{"formula": "reaction Ti(CH3)(NH2)Cp2* + H* → Ti(NH2)Cp2* + CH4* on N/Ti-terminated TiN(100)", "xc": "RPBE//rev-vdW-DF2", "remark": "this method puts whole depositions too far uphill", "ΔE of reaction with adsorbates at infinite separation [eV]": -0.82}
{"formula": "cassiterite (tin dioxide)", "case": "Co at the Sn position, net spin 1 μB at charge 0 and 2 μB at charge -1, in a metastable form at charge -1", "xc": "DD-r2SCAN", "remark": "a lower electronic state was found; such values missed their lab check", "energy released on relaxing charge state 0 from the equilibrium geometry of charge state -1 to its own [eV]": 0.84, "Huang–Rhys factor in charge state 0, starting from the geometry of charge state -1": 15, "ħω_eff, charge state q = 0, along the 0/-1 configuration coordinate [meV]": 47, "energy released on relaxing charge state -1 from the equilibrium geometry of charge state 0 to its own [eV]": 0.99, "Huang–Rhys factor in charge state -1, starting from the geometry of charge state 0": 18, "ħω_eff, charge state q = -1, along the 0/-1 configuration coordinate [meV]": 50}
{"formula": "amorphous In-Ga oxide (In:Ga = 3:1)", "case": "H atom (of a hydroxyl; nearest O at 0.975 and 2.14 Å; its O has In at 2.15 Å (which has 5 O), In at 2.34 Å (6 O), In at 2.37 Å (6 O)) at interstitial H (charge -1; as a hydroxyl; nearest metals In at 2.5 Å, In at 2.5 Å, In at 2.8 Å, In at 3.0 Å and In at 3.3 Å)", "xc": "LAK on r2SCAN geometries", "remark": "such values missed their lab check, which had only other elements; a learned potential made the glass; it may ionize in a larger cell; metals trap two of the electrons, and in HSE06 such forms are almost never as stable as charge +1; includes a lasting rearrangement of the glass", "²H quadrupolar coupling constant (C_Q) [MHz]": 0.271, "η_Q": 0.01}
{"formula": "Cu3Al", "sg": "Pmmn", "case": "free-standing 1.34 nm thick (001) film, with the a axis shorter than b, 12 atomic layers, both faces Al/Cu-terminated and cut 0.77 Å above the next Cu layer", "xc": "PBEsol on rescaled r2SCAN geometries", "remark": "this method missed its lab check on elements' work functions", "workfunction ϕ [eV]": 4.49}
{"formula": "antipolar o-Hf0.5Zr0.5O2 (Pbca) doped with 12.5 cat.% Gd and with F on 6.25% of the anion sites", "case": "stress-free, one quasi-random Hf14Zr14Gd4O60F4 cell", "xc": "r2SCAN", "remark": "not checked against measurements", "shortest axis of the pseudocubic unit cell [Å]": 5.087, "length of the middle pseudocubic axis [Å]": 5.146, "longest pseudocubic lattice parameter [Å]": 5.287}
{"formula": "quartz (silica)", "sg": "P3221, No. 154", "case": "Al-Ge pair (Al_Si–Ge_Si), net spin 1 μB at charge 0 and 0 μB at charge -1", "xc": "DD-r2SCAN", "remark": "from an extrapolated curve; such barriers missed their lab check, and real ones can be far lower", "height of the crossing point above the initial-state minimum in the configuration coordinate diagram, hole capture at q = -1 [eV]": 0.70}
{"formula": "4H-silicon carbide", "case": "complex formed by vanadium at the Si position and a native C interstitial, 4H polytype, charge +2, spin 1/2, on the quasi-cubic site of Si, about Cs symmetry, nucleus: Si with 4 C at 1.86 to 1.92 Å, 3.55 Å from the atom with the most spin, mean of 2 alike", "xc": "DD-PBE0 on HSE06 geometries", "remark": "the isotropic part lacks core polarization", "Si-29 contact hyperfine constant [MHz]": -57.5, "²⁹Si anisotropic hyperfine parameter b (with A∥ = a + 2b) [MHz]": -6.11}
{"formula": "Si(100)-(2×1), with one H on each dimer atom", "case": "reaction Si-H* + Zr(NEtMe)4 → Si-Zr(NEtMe)3* + HNEtMe (ligand exchange on a hydrogen-ended surface), 1.18 nm² cell", "xc": "HSE06-D3(BJ)//r2SCAN+rVV10", "remark": "not checked against measurements; crowded by its periodic images; the saddle covers only part of the step", "barrier height ΔE‡ referenced to the adsorbed reactant state [eV]": 0.48, "transition-state energy relative to the separated reactants [eV]": -0.48, "reverse barrier height measured from the adsorbed product state [eV]": 0.40}
{"formula": "the reaction Ni(CH2CHCH2)(Cp)* → Ni(CH2CHCH2)* + (Cp)* on Al-terminated Ni2Al3(10-11)", "xc": "RPBE//rev-vdW-DF2", "remark": "this method puts whole depositions too far uphill", "ΔE of reaction with adsorbates at infinite separation [eV]": -2.37}
{"formula": "ordered Hf0.5Zr0.5O2", "sg": "Pc, No. 7", "case": "Ta-vacancy pair (Ta_Hf–V_O), polar orthorhombic phase, Hf and Zr in alternate (001) planes, charge -1, on the O site with 2 Hf at 2.12 to 2.24 Å and 2 Zr at 2.15 to 2.26 Å, atom: Zr with 6 O at 2.06 to 2.27 Å, 2.1 Å from the defect", "xc": "r2SCAN ΔSCF", "remark": "such values missed their lab check, which had only other elements", "Zr 3d core-electron binding energy shift (ΔCEBE) relative to the pristine lattice [eV]": -1.84, "initial-state term of ΔE_B(Zr 3d) (defective minus perfect crystal) [eV]": -0.97, "final-state contribution to the Zr 3d core-level shift relative to the perfect crystal [eV]": -0.87}
{"formula": "periclase (magnesium oxide)", "case": "Li-Li pair (Li_Mg–Li_Mg), charge 0, spin 1, about D2h symmetry, nucleus: O with 5 Mg at 2.07 to 2.10 Å and 1 Li at 2.12 Å, 3.04 Å from the atom with the most spin, mean of 4 alike", "xc": "r2SCAN on HSE06 geometries", "remark": "HSE06, which gave the structure, may spread the hole too far", "¹⁷O quadrupole coupling constant [MHz]": -0.95, "atomic spin population (Voronoi partitioning) [electrons]": 0.081}
{"formula": "(001)-oriented polar orthorhombic HfO2 (space group Pca2_1) between short-circuited titanium-terminated TiN(111) electrodes", "case": "8 cation planes thick, rock-salt TiN strained to fit the film, abrupt single-domain model, polarization counted from cubic fluorite, with 1 O removed for each outermost cation at its top interface", "xc": "PBEsol with a finer k-mesh on r2SCAN+rVV10 geometries", "remark": "not checked against measurements; an energy is sensitive to spin", "energy difference between the two polarisation directions (upward minus downward) [J m⁻²]": -0.12}